Simulation summary

- diamond cubic silicon, Mn–Ga complex (Mn_i–Ga_Si), charge +1, spin 5/2, about C3v symmetry, nucleus: Si with 4 Si at 2.35 to 2.36 Å, 4.48 Å from the atom with the most spin, mean of 6 alike: HSE06 net spin on the atom (in its Voronoi cell) 0.007 electrons, net s spin on the atom (in its PAW sphere) 0.001 electrons, net p spin on the atom (in its PAW sphere) 0.001 electrons, net d spin on the atom (in its PAW sphere) 0.001 electrons
- monoclinic zirconium dioxide, substitutional Ir impurity at the Zr site (Ir_Zr), charge 0, spin 1/2, about C1 symmetry, nucleus: Zr with 7 O at 2.06 to 2.32 Å, 3.36 Å from the atom with the most spin: DD-PBE0 on HSE06 geometries net spin on the atom (in its Voronoi cell) 0.001 electrons
- 4H-silicon carbide, substitutional Au impurity at the Si site (Au_Si), 4H polytype, charge +1, spin 1, on the hexagonal site of Si, about Cs symmetry, nucleus: Au with 4 C at 2.09 to 2.14 Å, part of the defect, 2.14 Å from the atom with the most spin: DD-PBE0 on HSE06 geometries (remark: the ground state is unsure) net spin on the atom (in its Voronoi cell) 0.381 electrons
- baddeleyite-type hafnia, Y–Mg complex (Y_Hf–Mg_Hf), charge 0, spin 1/2, about C1 symmetry, nucleus: O with 1 O at 1.32 Å, 1 Hf at 2.26 Å and 1 Y at 2.39 Å, 1.32 Å from the atom with the most spin: r²SCAN on HSE06 geometries net spin on the atom (in its Voronoi cell) 0.365 electrons
- zircon-type hafnium silicate, Ti–Si complex (Ti_Hf–Si_Hf), charge +1, spin 1/2, about C1 symmetry, nucleus: Hf with 8 O at 2.07 to 2.48 Å, 2.16 Å from the atom with the most spin: HSE06 net spin on the atom (in its Voronoi cell) -0.011 electrons, net p spin on the atom (in its PAW sphere) -0.001 electrons, net d spin on the atom (in its PAW sphere) -0.011 electrons
- β-silicon nitride, Si–Si complex (Si_N–Si_N), charge +1, spin 1/2, on the N site with 3 Si at a mean 1.73 Å and the N site with 3 Si at a mean 1.73 Å, about C3 symmetry, nucleus: Si with 4 Si at 2.20 to 2.43 Å, part of the defect and with the most spin: r²SCAN on HSE06 geometries (remark: this charge is never the stable one) net spin on the atom (in its Voronoi cell) 0.306 electrons
- HfZrO4 in Pc, C on O's site next to Y on Zr's site, polar orthorhombic phase, Hf and Zr in alternate (001) planes, charge +2, spin 1/2, on the O site with 2 Hf and 2 Zr at a mean 2.19 Å, about C1 symmetry, nucleus: Hf with 7 O at 2.03 to 2.27 Å, 3.23 Å from the atom with the most spin: DD-PBE0 on HSE06 geometries net spin on the atom (in its Voronoi cell) 0.012 electrons
- α-gallium nitride, Sc–Fe complex (Sc_Ga–Fe_Ga), charge 0, spin 5/2, about C1 symmetry, nucleus: Fe with 4 N at 1.94 to 1.97 Å, part of the defect and with the most spin: PBEsol on HSE06 geometries net spin on the atom (in its Voronoi cell) 3.799 electrons
- ZB gallium arsenide, vacancy–Te complex (V_Ga–Te_As), charge -1, spin 1/2, about Cs symmetry, nucleus: As with 3 Ga at 2.45 Å, with the most spin: PBEsol on HSE06 geometries (remark: sensitive to the k-mesh) net spin on the atom (in its Voronoi cell) 0.297 electrons
- theta-Al2O3 in C2/m, Mg on Al's site next to interstitial H, charge -1, spin 1/2, on the Al site with 6 O at a mean 1.93 Å, about C1 symmetry, nucleus: Al with 4 O at 1.77 to 1.79 Å and 1 H at 1.99 Å, 1.99 Å from the atom with the most spin: DD-PBE0 on HSE06 geometries (remark: this charge is never the stable one) net spin on the atom (in its Voronoi cell) 0.036 electrons
- zinc-blende indium phosphide in #216, H–Si complex (H_i–Si_In), charge +1, spin 1/2, about C3v symmetry, nucleus: P with 1 H at 1.58 Å and 3 In at 2.55 Å, with the most spin: HSE06 (remark: this charge is never the stable one) net spin on the atom (in its Voronoi cell) 0.303 electrons, net s spin on the atom (in its PAW sphere) 0.020 electrons, net p spin on the atom (in its PAW sphere) 0.197 electrons, net d spin on the atom (in its PAW sphere) -0.002 electrons
- A-lanthana, O–Si complex (O_i–Si_La), charge +2, spin 1/2, about Cs symmetry, nucleus: La with 7 O at 2.31 to 2.73 Å, 3.3 Å from the atom with the most spin, mean of 2 alike: DD-PBE0 on HSE06 geometries net spin on the atom (in its Voronoi cell) 0.001 electrons
- C in Fd-3m, Li on C's site, charge +1, spin 1, about C3v symmetry, nucleus: C with 3 C at 1.51 Å and 1 Li at 2.24 Å, 2.78 Å from the atom with the most spin: r²SCAN on HSE06 geometries (remark: may be spin-contaminated) net spin on the atom (in its Voronoi cell) -0.287 electrons